* α-cristobalite SiO2(101) surface with 4.9 single silanol groups per nm², band of the torsion of CH3 bonded to C (one mode per cell) at the reacting site after the step O-HfCl3* + tBuOH → O-HfCl2(OtBu)* + HCl (earlier: HfCl4 binds at O-H and loses Cl as HCl), 1.6 nm² cell: GGA-PBEsol (remark: not checked against measurements; the product may have lower forms; rough, from few k-points) infrared intensity (per cell, summed over both in-plane directions) 0.6 km/mol